Computed values

Calculations on adsorbed atomic F on the (111) surface of cubic Ir (Fm-3m) (step-bound F* with 1 Ir of the edge row in its first shell, 1 F* per 8.1 Å of close-packed B step (triangular microfacet), unreconstructed vicinal (332), 12.5 Å terraces) with PBEsol yield a height above the unrelaxed step edge of 1.61 Å, an offset from the unrelaxed step edge towards the lower terrace of 0.88 Å and a shortest F-Ir distance of 1.92 Å.